## AbA BcB AbA CaC AbA polytype of 5-layer WS₂, stacking listed bottom to top, anions in uppercase
optB86b-vdW results
remark: not checked against measurements
separation of the closest atomic planes of layers 1 and 2 (numbered bottom to top): 3.068 Å
separation of the closest atomic planes of layers 2 and 3 (numbered bottom to top): 3.066 Å
separation of the closest atomic planes of layers 3 and 4 (numbered bottom to top): 3.067 Å
separation of the closest atomic planes of layers 4 and 5 (numbered bottom to top): 3.069 Å